First-principles data

Crystal & Case & Theory & Remark & Result \\
\hline
amorphous InGaZnO4 of low density (5.53 g/cm³) & O atom (bonded to 1 In, 1 Ga and 2 Zn at 1.86 to 2.31 Å), defect-free, quenched sample 2 & r²SCAN with semicore states & such values missed their lab check; a learned potential made the glass & C_Q(¹⁷O) 3.65 MHz \\
amorphous Ga-Zn oxide (Ga:Zn = 1:1) & O atom (bonded to 2 Ga and 2 Zn; 3.47 Å from the defect) at an O vacancy holding one H (charge +1; as H on metal; the missing O was bonded to 2 Ga and 2 Zn; nearest metals Zn at 1.6 Å, Zn at 1.9 Å, Ga at 3.1 Å, Zn at 3.1 Å and Ga at 3.2 Å) & LAK on r²SCAN geometries & such values missed their lab check; a learned potential made the glass; includes a lasting rearrangement of the glass & C_Q(¹⁷O) -3.20 MHz \\
amorphous mixed oxide of indium, gallium and zinc in the atomic proportions 3:1:2 & O atom (bonded to 2 In, 1 Ga and 1 Zn; to 2 In and 1 Ga without the defect; 2.41 Å from the defect) at an O vacancy holding one H (charge -1; as H on metal; the missing O was bonded to 2 In, 1 Ga and 1 Zn; nearest metals Ga at 1.9 Å, Zn at 1.9 Å, In at 2.1 Å, In at 2.3 Å and In at 3.7 Å) & DFT-r2SCAN & such values missed their lab check; a learned potential made the glass; metals trap two of the electrons, and in HSE06 such forms are almost never as stable as charge +1 & C_Q(¹⁷O) 3.89 MHz; EFG asymmetry parameter η 0.60 \\
amorphous mixed oxide of indium, gallium and zinc in the atomic proportions 1:2:1 & O atom (bonded to 1 Ga and 2 Zn; 3.86 Å from the defect) at interstitial H (charge +1; as a hydroxyl; nearest metals Zn at 2.3 Å, Ga at 2.5 Å, In at 2.7 Å, Zn at 2.8 Å and Ga at 3.0 Å) & DFT-r2SCAN & such values missed their lab check; a learned potential made the glass; includes a lasting rearrangement of the glass & C_Q(¹⁷O) 5.64 MHz; EFG asymmetry parameter η 0.43 \\
amorphous Ga-Zn oxide (Ga:Zn = 1:5) & O atom (bonded to 1 Ga and 3 Zn at 1.91 to 2.05 Å), defect-free, quenched sample 2 & r²SCAN with semicore states & such values missed their lab check; a learned potential made the glass; the sign means little, as η is near 1 & C_Q(¹⁷O) -3.29 MHz \\
a-InGaO (In:Ga = 2:1) & O atom (bonded to 1 In and 2 Ga at 1.83 to 2.19 Å), melt-quench model no. 1, without defects & LAK on r²SCAN geometries & such values missed their lab check; a learned potential made the glass & C_Q(¹⁷O) 6.30 MHz \\
amorphous mixed oxide of indium, gallium and zinc in the atomic proportions 1:1:2 & O atom (bonded to 1 In, 1 Ga and 1 Zn at 1.84 to 2.09 Å), melt-quench model no. 1, without defects & HSE06 on r²SCAN geometries & such values missed their lab check; a learned potential made the glass & C_Q(¹⁷O) 6.14 MHz \\
amorphous mixed oxide of indium, gallium and zinc in the atomic proportions 5:1:6 & O atom (bonded to 3 In and 1 Ga; 3.83 Å from the defect) at an O vacancy (charge 0; the missing O was bonded to 2 In and 2 Zn; nearest metals In at 1.4 Å, Zn at 2.2 Å, Zn at 2.6 Å, Zn at 2.6 Å and In at 2.7 Å) & DFT-r2SCAN & such values missed their lab check; a learned potential made the glass; the sign means little, as η is near 1 & C_Q(¹⁷O) 1.74 MHz; EFG asymmetry parameter η 0.96 \\